DFT results

We ran r²SCAN on C at the Σ9 (111)/(-1-15)[1-10] asymmetric tilt grain boundary in fcc Cu (interstitial segregant, 1.0 atoms/nm² of boundary) (remark: a lower structure may exist) and found that its shortest C-Cu contact is 2.00 Å, its carbon solute charge by Bader partitioning is -1.04 e and its GB expansion along the plane normal, referenced to the clean GB is 0.08 Å.